Calculated properties

alpha-WO3 (No. 129) was studied in GGA-PBEsol (remark: doubtful: it includes the strain energy of another functional's geometry), where its formation energy equals -2.2 eV per atom. Experiment gives WO3 (monoclinic, P21/c) a formation enthalpy of -842.7 kJ/mol (298 K). Within GGA-PBEsol, MgCuZn (No. 74) (+1% [100] uniaxial strain) is found to have a volume of 15 Å³ per atom. Pd2CuPb (P-6m2) (at 4 GPa) was studied in r2SCAN meta-GGA, where its density of states within about 0.2 eV of the Fermi level equals 0.520 states/eV per atom. Within GGA-PBE, Cu3TeS3Cl (No. 160) (under biaxial strain of -2.4% in the (10-10) plane) is found to have an electron effective mass of 0.36 electron masses.